First-principles data

formula & case & theory & remark & result \\
\hline
free pair of neutral rubidium and bismuth atoms & lowest electronic state found, relative to the separate atoms & scalar-relativistic CCSD(T) & not checked against measurements; lacks spin-orbit coupling, which matters here & interaction energy (3 Å apart) -0.468 eV \\
glassy InGaZnO4 & Zn atom (neighbours O at 1.92, 1.94, 1.97 and 2.01 Å; nearest metal Zn at 2.72 Å), defect-free, quenched sample 3 & r2SCAN ΔSCF & not checked against measurements; a learned potential made the glass & core-level Zn 2p binding-energy shift (relative to its element's mean in the defect-free film) 0.21 eV \\
Ta cluster with 2 atoms on Cu(111) & lowest flat-lying form & r2SCAN+rVV10 & - & shortest Ta-Ta distance within the cluster 2.32 Å; shortest distance to a surface Cu atom 2.49 Å; net Bader charge on the cluster 0.95 e; net Hirshfeld spin moment on the cluster 0.5 μB; adhesion energy against the free cluster frozen in this shape (positive if bound) 6.56 eV \\
methylated amorphous SiO2 with 2.8 Si-CH3/nm² and 1.4 OH/nm² (model of SiOCH) & reaction O-[C4H12NSi]* + Ru(acac)3 → O-Ru(acac)2* + [C4H12NSi]acac (Ru(acac)3 = tris(acetylacetonato)ruthenium) at a full inhibitor layer of bis(dimethylamino)dimethylsilane (bound by SiMe2(NMe2)2 + H* → SiC4H12N* + C2H7N; 0.7 per nm²), 1.45 nm² cell & HSE06-D3(BJ)//r2SCAN+rVV10 & not checked against measurements; a higher saddle may lie on the way; crowded by its periodic images; one patch of a glass that a learned potential made; the slab may have a lower form & activation barrier (from the adsorbed state) 3.83 eV \\
bare Ru(0001) & reaction Hf(OtBu)4 → C16H35HfO4* + H* (by C-H scission; Hf(OtBu)4 = tetrakis(tert-butoxo)hafnium) at a full inhibitor layer of acetic acid (bound by AcOH → C2H3O2* + ½ H2; 7.6 per nm²), 1.57 nm² cell & rev-vdW-DF2//r2SCAN+rVV10 & not checked against measurements; from a constrained structure, not a true saddle; the inhibitors move aside, over an unknown barrier & transition-state energy (relative to the separated reactants) 4.37 eV; activation barrier (from the adsorbed state) 5.00 eV; shift of the transition-state energy by the inhibitor (inhibited less uninhibited surface, each at its best site) 5.92 eV \\
stannite-type Cu2HgSnTe4 & r2SCAN structure & r2SCAN with spin–orbit coupling + Boltzmann transport with a constant mean free path & the same calculation in r2SCAN missed its lab check; without dispersion, so weakly bound layers or chains may lie too far apart; its Fermi surface is small, so slight doping could change this greatly; it has a gap, or nearly one, in some functional, so may be no metal & apparent carrier density from the size of the mean Hall coefficient at 295 K 0.0422 ×10²² cm⁻³; Hall mobility at 295 K per nm of mean free path 3.30 cm²/(V s) \\
free pair of neutral vanadium and lutetium atoms & lowest electronic state found, spin-unrestricted & scalar-relativistic ωB97M-V & unlike r2SCAN's & net number of unpaired spins (1.3 Å apart) 2; net number of unpaired spins (1.4 Å apart) 2; net number of unpaired spins (1.5 Å apart) 2; net number of unpaired spins (1.6 Å apart) 2; net number of unpaired spins (2 Å apart) 6 \\
ligand redistribution RhF6(g) + SiH2Cl2(g) → RhClF5(g) + SiH2ClF(g) & - & PW6B95-D3(BJ) on a saddle from the learned potential OrbMol-v2 & not checked against measurements; DFT didn't confirm this saddle & transition-state electronic energy relative to the separated reactants (quartet path) -37.4 kJ/mol \\